Computed values

crystal	symmetry	functional	remark	result
AlB3N4	P-43m	PET-OMat-S (machine-learned potential)	-	E_f -1.0 eV/atom
MoN3TaW	P3m1	SevenNet-0 (machine-learned potential)	-	lowest optical-branch frequency at the BZ center (negative for an imaginary mode) 50.20 cm^-1
Sr4SeO3	Pm-3m	LDA	doubtful: it includes the strain energy of another functional's geometry	excess enthalpy over a mechanical mixture of Fm-3m SrO and Fm-3m SrSe 347.1 meV atom⁻¹
Al2AsGaP2	I-4m2	revPBE	-	calculated E_g (direct) 1.772 eV